Computed values

crystal	space group	system	functional	remark	result
glassy InGaZnO₄	-	O atom (bonded to 1 In, 1 Ga and 1 Zn; 3.24 Å from the defect) at an O vacancy holding one H (charge -1; as H on metal; the missing O was bonded to 3 In and 1 Zn; nearest metals In at 1.7 Å, Zn at 1.7 Å, In at 2.1 Å, In at 2.5 Å and Ga at 3.6 Å)	LAK on r2SCAN geometries	such values missed their lab check; a learned potential made the glass; it may ionize in a larger cell; metals trap two of the electrons, and in HSE06 such forms are almost never as stable as charge +1	¹⁷O NMR quadrupolar coupling parameter C_Q 4.05 MHz
wurtzite-type AlN containing O at 6.25% of anion sites and charge-balancing cation vacancies at 2.08% of cation sites	-	(0001) film at -3% biaxial strain, Al47N45O3 cell, uniform polarization reversal through the layered hexagonal structure	DFT-LDA	not checked against measurements	ferroelectric switching energy barrier 629.9 meV per formula unit; ΔE(reversed − initial), same dopant site occupancy 0.0 meV per formula unit
gaseous MoO(NMe2)2	-	name: bis(dimethylamido)oxomolybdenum	binary-encounter-Bethe (BEB) theory on G0W0 levels//ωB97X-D3(BJ)	not checked against measurements	electron-impact ionisation rate coefficient for Maxwellian electrons at kT = 2 eV 1.7e-15 m³/s; electron-impact ionisation rate coefficient for Maxwellian electrons at kT = 3 eV 8.8e-15 m³/s; electron-impact ionisation rate coefficient for Maxwellian electrons at kT = 5 eV 4.2e-14 m³/s; electron-impact ionisation rate coefficient for Maxwellian electrons at kT = 10 eV 1.9e-13 m³/s
gaseous LuOF	-	name: fluorooxolutetium	binary-encounter-Bethe (BEB) theory on Hartree-Fock orbitals with an ωB97M-V threshold	not checked against measurements	electron-impact ionisation rate coefficient for Maxwellian electrons at kT = 2 eV 2.7e-16 m³/s; electron-impact ionisation rate coefficient for Maxwellian electrons at kT = 3 eV 1.9e-15 m³/s; electron-impact ionisation rate coefficient for Maxwellian electrons at kT = 5 eV 1e-14 m³/s; electron-impact ionisation rate coefficient for Maxwellian electrons at kT = 10 eV 4.9e-14 m³/s
orthorhombic YF3	Pnma	interstitial Ar	r²SCAN	the guest may have taken a host atom's site; this charge state isn't settled	Bader charge on Ar for defect charge state q = +1 0.03 e
stack of two MoSSe monolayers with opposing dipoles (Se-Mo-S/S-Mo-Se) in the AbA BcB arrangement	-	out-of-plane pressure of 1 GPa, stacking labeled bottom to top, anions in uppercase	optB86b-vdW	not checked against measurements; sensitive to the choice of valence shells	spacing of the atomic planes bounding the van der Waals gap 2.881 Å
amorphous indium gallium zinc oxide with an atomic ratio of In:Ga:Zn = 5:1:3	-	O atom (bonded to 2 In and 2 Zn; 3.46 Å from the defect) at an O vacancy holding one H (charge -1; as H on metal; the missing O was bonded to 4 In; nearest metals In at 1.7 Å, In at 1.8 Å, In at 2.2 Å, In at 2.4 Å and Zn at 3.2 Å)	HSE06 on r2SCAN geometries	such values missed their lab check; a learned potential made the glass; it may ionize in a larger cell; metals trap two of the electrons, and in HSE06 such forms are almost never as stable as charge +1; the sign means little, as η is near 1	¹⁷O NMR quadrupolar coupling parameter C_Q -1.81 MHz
GaSb	-	H in an interstitial position, defects of charge -1 at 1×10²⁰ cm⁻³, 300 K, single-mode relaxation time approximation, no scattering by free electrons or holes	r2SCAN + T-matrix and Boltzmann transport	this method missed its lab check on dopants that give free carriers; the defect's scattering is probably a little low	cut-off frequency below which phonon modes account for 50% of the lattice heat conduction 0.98 THz; MFP below which phonons contribute 50% of the lattice thermal conductivity 440 nm